DFT results

compound  symmetry  system  functional  remark  lowest phonon scattering resonance frequency (sharp or broad) from phase-shift analysis [THz]
beta-Ga2O3  C2/m  W on Ga's site, octahedral Ga site, charge +3  r²SCAN + T-matrix  not checked against measurements; the defect's scattering is probably a little low; a charged defect's resonance can depend on the cell's size; the change in the bonds probably reaches beyond the atoms calculated  1.7
4H-SiC  #186  Al incorporated on the C sublattice, 4H polytype, hexagonal (h) C site, charge +4, 1 unpaired electron, Al relaxed off the site, like an interstitial beside a vacancy  PBEsol (partly with r²SCAN force constants) + T-matrix  not checked against measurements; the defect's scattering is probably a little low; a charged defect's resonance can depend on the cell's size; leaves out scattering by the defect's spin or reorientation; rough, as its electronic state depends on the k-points; sensitive to a small gap between the defect's levels  4.6
BN  #216  Cr incorporated on the B sublattice, charge +1, 2 unpaired electrons  HSE06 (partly with r²SCAN force constants) + T-matrix  not checked against measurements; the defect's scattering is probably a little low; a charged defect's resonance can depend on the cell's size; leaves out scattering by the defect's spin or reorientation; from a small supercell, whose images affect the defect strongly  7.1
alpha-Al2O3  -  Fe incorporated on the Al sublattice, neutral, 5 unpaired electrons  PBEsol (partly with r²SCAN force constants) + T-matrix  not checked against measurements; leaves out scattering by the defect's spin or reorientation  5.8
C  Fd-3m  Ba on C's site, charge -2  PBEsol (partly with r²SCAN force constants) + T-matrix  not checked against measurements; from a small supercell, whose images affect the defect strongly  4.5
AlN  -  Pt incorporated on the Al sublattice, neutral, 3 unpaired electrons  PBEsol (partly with r²SCAN force constants) + T-matrix  not checked against measurements; leaves out scattering by the defect's spin or reorientation  2.0
GaAs  -  Si incorporated on the Ga sublattice, charge +1  PBEsol (partly with r²SCAN force constants) + T-matrix  not checked against measurements; the defect's scattering is probably a little low; a charged defect's resonance can depend on the cell's size  3.2
ZnInGaO4  #160  B incorporated on the In sublattice, ordered model, neutral, B relaxed off the site, like an interstitial beside a vacancy  HSE06 (partly with r²SCAN force constants) + T-matrix  not checked against measurements; the real, disordered material conducts heat much less well  2.4